DFT results

Task: estimate the r²SCAN+rVV10 result for a Br atom (bonded to Ta of the surface; one of 2 alike) of reacted Br2 (split into 2 × Br (on Ta)) on TaN(100) (cubic, clean, distorted) (adsorbed at a surface density of 0.65 × 10¹⁴ per cm²) (remark: the thin slab distorts; the surface is metastable, as it has a lower form; other products may be lower).
Answer: r(Br_ads–Ta_surf) 2.55 Å and height h above the top non-H atom of the adsorbate-free slab 2.0 Å

Task: estimate the r²SCAN-D4/SMD//B3LYP-D4 result for the oxidation of a model Si(100) site by H2SO5 in water (Si-Si bond of SiH(OH)-Si, edge of a Si10 cage with H caps) (3 extra explicit H2O, preassociated etchant at 1 mol/L, multistep oxidation) (remark: this method missed its lab check; the change with temperature is unreliable).
Answer: log10 of the per-bond transition state theory rate in s⁻¹ at 80 °C with 1 M preformed etchant complex 0.2 and log10 of the per-bond transition state theory rate in s⁻¹ at 130 °C with 1 M preformed etchant complex 0.5

Q: What does HSE06 on r²SCAN geometries give for a Zn atom (bonded to 3 O; 3.80 Å from the defect) at an O vacancy holding one H (charge +1; as H on metal; the missing O was bonded to 3 In and 1 Zn; nearest metals In at 2.0 Å, In at 2.1 Å, Zn at 2.5 Å, In at 2.6 Å and Zn at 3.2 Å) in a-In–Ga–Zn–O with cation ratio In:Ga:Zn = 2:1:3 (remark: such values missed their lab check; a learned potential made the glass)?
A: The ⁶⁷Zn quadrupolar coupling constant C_Q is 51.9 MHz.

Q: What does ωB97M-V/SMD//B3LYP-D4 give for the earliest transition state on the aqueous H2O2 oxidation path of the Ga-P bond of the GaP cluster Ga(OH)2(H2O)-PH2 (no further explicit waters, etchant at 1 mol/L, multistep oxidation; at this point: Ga-O forms, Ga-O breaks and H transfer)?
A: The Ga–P(leaving group) Wiberg bond index is 0.97, the intrinsic atomic orbital partial charge on the central gallium atom is 1.09 e, the IAO partial charge of the leaving phosphorus atom is -0.19 e and the Wiberg index of the developing Ga···O bond is 0.27.

Q: What does r²SCAN+rVV10 on rescaled rev-vdW-DF2 geometries give for outward diffusion of N at the Al-terminated Al3Ti(110) surface (1.4 N atoms/nm², from its most stable site 2.15 to 5 Å deep to that up to 2.15 Å deep) (remark: not checked against measurements)?
A: The Ea (overall, without ZPE) is 1.33 eV.

Task: estimate the DD-PBE0 on HSE06 geometries result for the (Sc_{Al} + V_{N}) complex in wurtzite AlN (space group P63mc) (charge -2, spin 1/2, about C1 symmetry, nucleus: Al with 3 N at 1.93 to 1.96 Å, 2.77 Å from the atom with the most spin).
Answer: ²⁷Al quadrupolar coupling constant -9.25 MHz and integrated spin magnetization in the atom's Voronoi volume 0.062 electrons

Q: What does r2SCAN meta-GGA give for the (As_{Ga} + Be_{Ga}) complex in zinc blende GaAs (charge state +1) (remark: such values missed their lab check, which had only other elements; one k-point can split like atoms by about 0.3 eV)?
A: The initial-state chemical shift of the Ga 2p binding energy with respect to the defect-free host, averaged over 2 atoms located 3.4 Å from the center of the defect is 0.27 eV, the initial-state chemical shift of the Ga 2p binding energy with respect to the defect-free host, averaged over 2 atoms located 4.4 Å from the center of the defect is 0.11 eV, the initial-state chemical shift of the Ga 2p binding energy with respect to the defect-free host, averaged over 2 atoms located 5.2 Å from the center of the defect is 0.05 eV, the initial-state chemical shift of the Ga 2p binding energy with respect to the defect-free host, averaged over 2 atoms located 5.3 Å from the center of the defect is 0.36 eV, the initial-state Ga 2p core-level shift ΔEB with respect to the perfect crystal for the atom at 5.9 Å from the defect centre is 0.10 eV and the initial-state Ga 2p core-level shift ΔEB with respect to the perfect crystal for the atom at 6.1 Å from the defect centre is 0.38 eV.

Q: What does RPBE//r²SCAN+rVV10 give for the reaction O-H* + AlEt3 → O-AlEt2* + C2H6 (first ligand exchange) on hydroxylated hexagonal La2O3(0001), with 10.0 OH per nm² (1.20 nm² cell) (remark: not checked against measurements)?
A: The ΔE_ads before reaction (negative if bound) is -0.83 eV, the energy change on going from the separated reactants to the separated products is -2.42 eV, the reaction energy ΔE, separated reactants → separated products, at the most favorable site found is -2.26 eV, the reaction energy ΔE, separated reactants → adsorbed products (before desorption) is -2.16 eV and the energy needed to release the adsorbed product into the gas phase is -0.26 eV.

Q: What does r2SCAN meta-GGA give for an O atom (bonded to 4 In; 3.78 Å from the defect) at interstitial H (charge -1; as a hydroxyl; nearest metals In at 2.5 Å, In at 2.6 Å, In at 2.7 Å, In at 2.8 Å and In at 2.9 Å) in amorphous In2O3 (a-In2O3) (remark: not checked against measurements; a learned potential made the glass; it may ionize in a larger cell; metals trap two of the electrons, and in HSE06 such forms are almost never as stable as charge +1; includes a lasting rearrangement of the glass; without the cell's charged background, about 0.2 eV higher per unit of positive charge; with the core hole its sign may differ)?
A: The O 1s BE shift (initial state only) vs. mean O BE of the defect-free film is 0.17 eV and the initial-state ΔBE(O 1s) vs. the same atom without the defect is 0.26 eV.

Task: estimate the HSE06 hybrid DFT result for the point defect V_{Y} in cubic Y2O3 (on Y bonded to 6 O at 2.28 Å on average, magnetization 3 μB per cell at charge +2 and 2 μB per cell at charge +1) (remark: the spin is unsure; the carrier changes its orbital on the way; the host also self-traps holes; from an extrapolated curve; such barriers missed their lab check, and real ones can be far lower).
Answer: classical hole trapping barrier from configuration-coordinate potential energy curves, defect charge +1 before capture 0.05 eV

Task: estimate the r2SCAN meta-GGA result for an O atom (bonded to 1 In and 2 Zn; 2.59 Å from the defect) at an O vacancy (charge +2; the missing O was bonded to 1 In and 2 Zn; nearest metals Zn at 2.0 Å, Zn at 2.1 Å, In at 2.3 Å, Zn at 3.2 Å and In at 3.6 Å) in a-In-Zn-O (cation ratio In:Zn = 5:1) (remark: such values missed their lab check; a learned potential made the glass; the sign means little, as η is near 1).
Answer: ¹⁷O C_Q 4.22 MHz and electric-field-gradient (EFG) asymmetry η 0.92

Task: estimate the ωB97M-V/SMD//B3LYP-D4 with no outer waters result for [CuBr2(H2O)3] dissolved in water (square pyramidal, doublet).
Answer: energy of the highest occupied molecular orbital -9.502 eV, LUMO level (possibly a diffuse orbital) -1.449 eV, implicit solvation energy -111.9 kJ mol⁻¹ and dipole moment 7.40 D

Task: estimate the DD-PBE0 on HSE06 geometries result for a zinc substitutional on boron in cubic BN (charge +1, spin 1, about C3v symmetry, nucleus: B with 4 N at 1.56 to 1.57 Å, 2.8 Å from the atom with the most spin, mean of 3 alike).
Answer: isotropic ¹¹B hyperfine coupling constant -1.95 MHz, ¹¹B anisotropic hyperfine constant b (A∥ = a + 2b) 0.25 MHz, ¹¹B nuclear quadrupole coupling eQV_zz/h -0.11 MHz and integrated spin magnetization in the atom's Voronoi volume -0.002 electrons

Task: estimate the r²SCAN molecular dynamics result for the recoil ejection of OH from the surface of α-cristobalite SiO2(101) slab with F coverage 4.9 nm⁻² and 0.6 nm⁻² of additional HF (T = 0 K, supercell area 1.63 nm², one trajectory following a 8.219 eV outward normal recoil of the whole OH species, with its O atom 0.61 Å deeper than the topmost atom and 1 O–Si bond to the surface).
Answer: ΔPE at 95.81 fs 6.75 eV and ΔPE at 122.81 fs 6.54 eV

Q: What does LAK on r²SCAN geometries give for InAs (F-43m) with Zr replacing 3.12% of the In atoms (5.6×10²⁰ cm⁻³) (periodic array of neutral dopants, at the undoped r2SCAN+rVV10 lattice, site symmetry 222, no spin-orbit coupling) (remark: the same calculation in HSE06 missed its lab check; another form is close in energy, and other methods may prefer it; dopant states pin the Fermi level, so the carrier count is an estimate)?
A: The rigid-band blue shift of the absorption edge of the undoped host at the same electron density is 0.376 eV, the optical effective mass m*_opt from rigidly filling the undoped host's conduction band with as many electrons is 0.0999 m₀ and the unscreened free-carrier plasma energy from rigid filling of the undoped host's conduction bands to the same electron concentration is 0.480 eV.

Q: What does GGA-PBEsol give for substitutional Pt on the Nb site at the 1/2⟨111⟩ screw dislocation in Nb (space group Im-3m) (1/2⟨111⟩ dislocation, line along ⟨111⟩, one defect every 8.5 Å along the dislocation)?
A: The shortest interatomic distance to Pt in the bulk crystal is 2.82 Å and the Lowdin charge of Pt, bulk is 0.39 e.

Task: estimate the HSE06 on r²SCAN geometries result for an H atom (of a hydroxyl; nearest O at 0.977 and 1.93 Å; its O has In at 2.19 Å (which has 6 O), In at 2.26 Å (7 O), In at 2.26 Å (5 O)) at interstitial H (charge -1; as a hydroxyl; nearest metals In at 2.4 Å, Ga at 2.6 Å, In at 2.6 Å, In at 2.7 Å and In at 2.8 Å) in amorphous In-Ga oxide (In:Ga = 3:1) (remark: such values missed their lab check, which had only other elements; a learned potential made the glass; it may ionize in a larger cell; metals trap two of the electrons, and in HSE06 such forms are almost never as stable as charge +1).
Answer: ²H quadrupole coupling constant C_Q 0.260 MHz and electric-field-gradient (EFG) asymmetry η 0.04

Task: estimate the HSE06 on r²SCAN geometries result for an O atom (bonded to 4 Zn; 3.37 Å from the defect) at an O vacancy (charge 0; the missing O was bonded to 1 Ga and 3 Zn; nearest metals Zn at 1.5 Å, Zn at 1.6 Å, Zn at 1.9 Å, Ga at 1.9 Å and Zn at 3.7 Å) in a-Ga-Zn-O (cation ratio Ga:Zn = 1:1) (remark: such values missed their lab check; a learned potential made the glass).
Answer: ¹⁷O C_Q -1.94 MHz

Task: estimate the LAK on r²SCAN geometries result for an O atom (bonded to 3 Ga; 2.94 Å from the defect) at an O vacancy (charge +2; the missing O was bonded to 3 Ga; nearest metals Ga at 2.1 Å, Ga at 2.6 Å, Ga at 2.7 Å, Ga at 2.9 Å and Ga at 3.8 Å) in a-Ga-Zn-O (cation ratio Ga:Zn = 5:1) (remark: such values missed their lab check; a learned potential made the glass; includes a lasting rearrangement of the glass).
Answer: ¹⁷O C_Q 6.36 MHz

Task: estimate the GGA-PBEsol result for lanthanum-doped Hf0.5Zr0.5O2 in the polar Pca2_1 phase, La on 12.5% of cation sites with compensating V_O on 3.12% of O sites (in-plane lattice fixed to the polar phase's (001) plane at +2% biaxial strain, most stable orientation of this phase, one Hf14Zr14La4O62 special quasirandom structure) (remark: not checked against measurements; the polar phase is strongly distorted; the best-oriented polar phase is strongly distorted).
Answer: film energy relative to the polar orthorhombic phase (Pca2_1) film -11.2 meV per formula unit

Q: What does rev-vdW-DF2 give for CH3CHI on Ru(0001) with 1.9 preadsorbed MeCp ligands per nm² (lateral cell area: 1.59 nm²) (remark: this method missed its lab check on clean surfaces; an adsorbed state may be short-lived)?
A: The formation energy relative to CH4(g), HI(g) and H2(g) is 2.03 eV.

Task: estimate the r2SCAN meta-GGA result for an O atom (bonded to 1 In and 2 Ga; 3.77 Å from the defect) at interstitial H (charge -1; as a hydroxyl; nearest metals Ga at 2.3 Å, Ga at 2.4 Å, In at 2.5 Å, Ga at 2.6 Å and In at 2.9 Å) in a-In–Ga–Zn–O with cation ratio In:Ga:Zn = 1:2:1 (remark: not checked against measurements; a learned potential made the glass; metals trap two of the electrons, and in HSE06 such forms are almost never as stable as charge +1; includes a lasting rearrangement of the glass; without the cell's charged background, about 0.2 eV higher per unit of positive charge; with the core hole its sign may differ).
Answer: O 1s BE shift (initial state only) vs. mean O BE of the defect-free film -0.22 eV and initial-state ΔBE(O 1s) vs. the same atom without the defect -0.06 eV

Q: What does r²SCAN+rVV10 give for the removal of one surface atom as Ag(g) on clean Ag(100) surface after uptake of 12.0 O atoms/nm² (A = 1.33 nm² per surface cell) (remark: not checked against measurements; a rebuilt layer, which a real surface needn't reach; an upper bound)?
A: The removal energy of the most easily removed site found, with surface species providing any ligands is 3.15 eV.

Task: estimate the optB88-vdW//rev-vdW-DF2 result for Si3H8 adsorbed on Si-terminated NbSi2(10-12) precovered with 5.2 I per nm² (1.53 nm² cell) (remark: the same calculation in rev-vdW-DF2 missed its lab check on clean surfaces; an adsorbed state may be short-lived).
Answer: adsorption energy E_ads (negative = bound) -0.69 eV